We ran HSE06 on orthorhombic Ni₅Hg in #65 (remark: doubtful: the cell isn't fully relaxed) and found that its density of states N(E) averaged over approximately EF ± 0.4 eV is 0.312 states/eV per atom, its spin polarization near EF is -24.96 % and its largest atomic spin magnetic moment is 1.022 μ_B.